near-interfacial (V_O + NH) defect in a-SiO2/a-InGaZnO4 heterostructure model 2, 0.5 Å deep in a-InGaZnO4, measured from interface 2; HSE06 hybrid DFT (remark: one site in one model; shallow levels aren't counted; the passivant doesn't stay bonded at the defect); stable defect charge at E_F − E_V = 0, with E_V that of a-InGaZnO4: 2 e; q(E_F = E_CBM), a-InGaZnO4: 0.00 e